{"formula": "cubic RhSrRbF6", "sg": "F-43m", "xc": "WC", "remark": "doubtful", "hole eff. mass (directional harmonic avg.) [m₀]": 5.235}
{"formula": "tetragonal AuFe2Ta3", "sg": "P4/mmm", "xc": "PET-OMat-S (machine-learned potential)", "remark": "without LO-TO splitting", "highest-frequency Γ mode without LO–TO splitting [cm^-1]": 216}
{"formula": "monoclinic NbZrSe4", "sg": "P2/m", "case": "+3% axial strain along [001] at fixed cross-section", "xc": "rev-vdW-DF2", "density of states within about 0.2 eV of the Fermi energy [states/eV per atom]": 0.461, "E_strained − E_unstrained [meV/atom]": 7.155, "σ_uniaxial (tensile > 0) [GPa]": 3.385}
{"formula": "MgCu2-type Ni2Sc", "case": "+2% axial strain along [001] at fixed cross-section", "xc": "PBEsol", "density of states within about 0.2 eV of the Fermi energy [states/eV per atom]": 0.743, "E_strained − E_unstrained [meV/atom]": 3.654, "σ_uniaxial (tensile > 0) [GPa]": 4.302}
{"formula": "cubic NiUBa2O6", "sg": "Fm-3m", "xc": "TASK", "max. atomic spin moment ms [μB]": 1.636}
{"formula": "Pd2BiTe", "sg": "P-6m2", "xc": "MACE-MPA-0 (machine-learned potential)", "remark": "without LO-TO splitting", "highest-frequency Γ mode without LO–TO splitting [cm^-1]": 143}
{"formula": "trigonal BiIn2NiPd", "sg": "P3m1", "xc": "WC", "density of states within about 0.2 eV of the Fermi energy [states/eV per atom]": 0.517}
{"formula": "monoclinic BiAs7Te12", "sg": "Pm", "xc": "HSE06+D3(BJ)", "conduction-band effective mass [m₀]": 0.14}
{"formula": "TaMo3S7Se", "sg": "P3m1", "xc": "GFN1-xTB (tight binding)", "remark": "doubtful: it relaxed to a cell whose proportions differ from the given one's by over 8%", "volume [Å³ per atom]": 18}
{"formula": "trigonal AlIn3NAs3", "sg": "P3m1", "case": "+2.4% (0001) biaxial strain, out-of-plane dimension fixed", "xc": "GFN1-xTB (tight binding)", "E_strained − E_unstrained [meV/atom]": 10.12, "average in-plane normal stress (+ tensile, − compressive) [GPa]": 2.850}
{"formula": "monoclinic In2F3", "sg": "C2/m", "xc": "WC", "calculated lowest direct band-gap energy E_dir [eV]": 2.074}
{"formula": "monoclinic Cr2V", "sg": "P2_1/m", "xc": "rMS-RPBEl", "reflectance R at λ = 589 nm [%]": 61.28, "n at 589 nm": 3.986, "extinction coefficient at 589 nm": 4.039, "n at 193 nm": 0.680, "extinction coefficient at 193 nm": 2.441}